Computed values

LC-ωPBE-D3(BJ)/SMD//B3LYP-D4 run on Y-O bond scission of Y(OH)2(H2O)-OSi(OH)3 by water in aqueous solution, as a cluster model of Y silicate, 3 further explicit waters, in pure water, hydrolysis (remark: this method missed its lab check; the change with temperature is unreliable; the metal has fewer neighbors than in many solids, so may react far more easily than its film; the metal may hold too few waters; ωB97M-V's barriers on metals are below measured ones; forms with a further bridge, which can be much lower, were left out) finished: log10 of the Eyring rate per bond in s⁻¹ (80 °C, in pure water) = 8.3, log10 of the Eyring rate per bond in s⁻¹ (160 °C, in pure water) = 9.1
r2SCAN+rVV10 run on amorphous SiO2 bearing 2.1 trimethylsiloxy groups and 2.1 OH groups per nm², etch step (*O)3Si(OSi(CH3)3) + HF(g) → (*O)2SiF(OSi(CH3)3) + *OH (HF breaking the Si-O back bond), at the Si that starts bonded to O at 1.59, O at 1.61, O at 1.65 and O at 1.65 Å, whose 1.65 Å bond breaks, 1.45 nm² cell (remark: one patch of a glass that a learned potential made; one site of one small amorphous model; charges from the smooth valence density) finished: Bader charge of the reacting O atom at the transition state = -1.56 e, Bader charge of the reacting Si atom at the transition state = 3.24 e, Bader charge of the reacting F atom at the transition state = -0.82 e, Bader charge of the reacting H atom at the transition state = 0.70 e
r2SCAN run on amorphous In-Ga-Zn-O (In:Ga:Zn = 3:2:1), O atom (bonded to 2 In, 1 Ga and 1 Zn at 1.84 to 2.20 Å), defect-free, quenched sample 5 (remark: such values missed their lab check; a learned potential made the glass) finished: quadrupole coupling C_Q of ¹⁷O = 2.31 MHz, field-gradient asymmetry η = 0.83
ωB97M-V/SMD//B3LYP-D4 run on Si–Ge bond-breaking reaction in the etching of SiGe by aqueous OH⁻ with N(CH3)4⁺, modeled by the SiH3-GeH3 cluster, 3 further explicit waters, etchant at 1 mol/L, its parts already together, associative path (remark: this method missed its lab check; no saddle was found, so a constrained structure stands in for it) finished: electronic energy of the second transition state relative to the separated reactants (Si-Ge breaks) = -38.8 kJ/mol